Calculated properties

[DFT (PBE)] BiSb3S4Te2, free-standing 2D crystal: average nearest-neighbour interatomic distance = 2.705 Å, height difference Δz between the highest and lowest atoms = 7.145 Å, unit-cell parameter a = 4.062 Å, cell parameter along the b axis = 7.162 Å, average distance from S to its 3 nearest neighbors = 2.738 Å